First-principles data

| formula | space group | case | theory | result |
|---|---|---|---|---|
| Co3PdSi4 | R3 | - | DFT-PBEsol | C33 363.9 GPa; C44 87.64 GPa; ν_VRH 0.317; polycrystalline longitudinal elastic wave velocity v_l 6.926 km s⁻¹; transverse sound velocity v_t of the polycrystalline aggregate 3.589 km s⁻¹; Debye temperature from elastic constants 532.1 K |
| InB4N4P | R3m | - | DFT-PBEsol | density of states within about 0.2 eV of the Fermi energy 0.166 states/eV per atom |
| Sr2IrRhN2 | Pmmm | - | PBEsol+DMFT | highest long-lived on-site d-electron moment in the paramagnetic (PM) phase 0.084 μB; largest unscreened (instantaneous) d-shell local moment 1.181 μB; quasiparticle mass enhancement 1/Z 1.046 |
| Ga2AlBAs4 | P-42m | - | PET-OMat-S (machine-learned potential) | Voigt–Reuss–Hill shear modulus 46.49 GPa; modulus of elasticity (Hill average) 115.2 GPa; C11 121.5 GPa; C12 50.13 GPa; C13 50.84 GPa; C33 115.2 GPa |
| Ba4SbI5 | C2/m | - | DFT-PBEsol | bulk elastic modulus 9 GPa |
| Ru4Al3Ge | P4/mmm | - | PBEsol+DMFT | highest long-lived on-site d-electron moment in the paramagnetic (PM) phase 0.122 μB; largest unscreened (instantaneous) d-shell local moment 1.422 μB; quasiparticle mass enhancement 1/Z 1.173 |
| LuCoIrGe2 | I-4m2 | biaxially strained by +1.5% in the (001) plane | DFT-PBEsol | volume 16 Å^3/atom |
| Co2Al2Si | P-3m1 | +1% [0001] uniaxial strain | DFT-r2SCAN | density of states within about 0.2 eV of the Fermi energy 0.589 states/eV per atom; strain energy per atom 1.064 meV per atom; σ_uniaxial (tensile > 0) 2.741 GPa |
| ordered Hf0.25Zr0.75O2 | Pm | - | DFT-PBEsol | directional harmonic mean hole mass ⟨1/m_h*⟩⁻¹ 1.088 m0; Voigt–Reuss–Hill shear modulus 101.2 GPa; modulus of elasticity (Hill average) 267.4 GPa; largest normal-mode wavenumber at the simulation cell's Brillouin-zone center 681.0 cm-1; HfO2–ZrO2 mixing energy (Pnma endmembers as reference) 0.177 meV per atom; ν_VRH 0.320 |
| Mg3GaN | Pm-3m | - | OFR2 | formation energy -0.4 eV/atom |
| CaBePH | P3m1 | - | DFT-PBEsol | electron band mass 0.67 m0 |
| Ti2Ru4AgAl3 | P4mm | - | DFT-r2SCAN | electrical resistivity at 300 K 20 μΩ-cm |